First-principles data

formula; case; method; remark; molecular adsorption energy (negative if bound) [eV]
clean molybdenum (110) surface; "(diisopropylamino)silane adsorbed on a full inhibitor layer of (dimethylamino)trimethylsilane (bound by SiMe3(NMe2) → SiC5H14N* + ½ H2; 2.0 per nm²), 1.54 nm² periodic slab model"; optB88-vdW//r2SCAN+rVV10; "not checked against measurements; its electronic state is in doubt"; -0.56
clean copper (111) surface; "MoO2Cl2 adsorbed on a full inhibitor layer of butylphosphonic acid (bound by BuPO3H2 → PC4H10O3* + ½ H2; 5.4 per nm²), 1.48 nm² periodic slab model"; optB88-vdW//r2SCAN+rVV10; not checked against measurements; -0.42
a-Si3N4 slab terminated by NH2 (4.3 nm⁻²) and NH (4.3 nm⁻²); benzenethiol adsorbed, 1.16 nm² periodic slab model; rev-vdW-DF2//r2SCAN+rVV10; "not checked against measurements; one patch of a glass that a learned potential made; the slab has a lower form"; -0.75
bare Ru(0001); "bis(ethylcyclopentadienyl)ruthenium adsorbed on a full inhibitor layer of diethyl sulfide (bound by Et2S → C2H5S* + C2H5*; 2.5 per nm²), less one molecule per cell,, 1.57 nm² cell"; optB88-vdW//r2SCAN+rVV10; "not checked against measurements; the inhibitors move aside, over an unknown barrier"; -0.87
bare TiN(100); "tricarbonyl(cycloheptatriene)molybdenum adsorbed on a full inhibitor layer of butanethiol (bound by BuSH → C4H9S* + ½ H2; 5.6 per nm²), less one molecule per cell,, 1.78 nm² cell"; rev-vdW-DF2//r2SCAN+rVV10; "not checked against measurements; the reference layer relaxed to a lower form"; -0.49
bare C54-TiSi2(001); butylphosphonic acid adsorbed, 1.57 nm² cell; rev-vdW-DF2//r2SCAN+rVV10; "not checked against measurements; the slab has a lower form"; -2.37
Si(100)-(2×1), with one H on each dimer atom; pyridine adsorbed, 1.18 nm² cell; optB88-vdW//r2SCAN+rVV10; not checked against measurements; -0.36
amorphous Ta2O5 with 4.7 OH per nm²; bis(acetylacetonato)dioxomolybdenum adsorbed, 1.27 nm² cell; optB88-vdW//r2SCAN+rVV10; "not checked against measurements; one patch of a glass that a learned potential made; the slab has a lower form"; -2.09
clean tungsten (110) surface; "(cyclopentadienyl)tris(dimethylamido)hafnium adsorbed on a full inhibitor layer of acetic acid (bound by AcOH → C2H3O2* + ½ H2; 7.4 per nm²), 1.48 nm² periodic slab model"; optB88-vdW//r2SCAN+rVV10; not checked against measurements; -0.79
a-HfO2 with an OH site density of 6.7 sites/nm²; "H2O adsorbed on a full inhibitor layer of ethanethiol (bound by EtSH + OH* → C2H5S* + H2O; 3.3 per nm²), 1.19 nm² periodic slab model"; HSE06-D3(BJ)//r2SCAN+rVV10; "r2SCAN+rVV10 missed its lab check on layers' densities and losses; one patch of a glass that a learned potential made; the reference surface relaxed to a lower form"; -0.65
a-SiO2 with an OH site density of 4.1 sites/nm²; "tetrakis(dimethylamido)hafnium adsorbed on a full inhibitor layer of methanesulfonic acid (bound by MeSO3H + OH* → CH3SO3* + H2O; 3.4 per nm²), less one molecule per cell,, 1.45 nm² periodic slab model"; optB88-vdW//r2SCAN+rVV10; "not checked against measurements; one patch of a glass that a learned potential made; the slab has a lower form"; -1.02
clean platinum (111) surface; "MoO2Cl2 adsorbed on a full inhibitor layer of ethanol (bound by EtOH → C2H5O* + ½ H2; 4.2 per nm²), less one molecule per cell,, 1.67 nm² periodic slab model"; optB88-vdW//r2SCAN+rVV10; not checked against measurements; -0.97
amorphous TiO2 with 4.1 OH per nm²; "MoO2Cl2 adsorbed on a full inhibitor layer of butylphosphonic acid (bound by BuPO3H2 + OH* → PC4H10O3* + H2O; 3.4 per nm²), 1.46 nm² cell"; rev-vdW-DF2//r2SCAN+rVV10; "not checked against measurements; one patch of a glass that a learned potential made"; -0.52
hydroxylated monoclinic ZrO2(-111), with 4.5 bridging OH per nm², carrying the product of O-H* + MoO2Cl2 → O-MoO2Cl* + HCl; H2 adsorbed, 1.33 nm² periodic slab model; HSE06-D3(BJ)//r2SCAN+rVV10; "not checked against measurements; the precursor's own reaction is doubtful"; -0.20
a-Al2O3 with an OH site density of 7.2 sites/nm²; "MoO2Cl2 adsorbed on a full inhibitor layer of HCOOH (bound by HCOOH + OH* → CHO2* + H2O; 4.5 per nm²), less one molecule per cell,, 1.11 nm² periodic slab model"; HSE06-D3(BJ)//r2SCAN+rVV10; "not checked against measurements; one patch of a glass that a learned potential made; the slab has a lower form"; -0.96
bare Co(0001); "MoCl5 adsorbed on a full inhibitor layer of acetic acid (bound by AcOH → C2H3O2* + ½ H2; 6.8 per nm²), less one molecule per cell,, 1.47 nm² cell"; r2SCAN+rVV10; "not checked against measurements; it binds more strongly between the inhibitors; the adsorbed precursor is ionized, so this holds only at about one per cell"; -1.91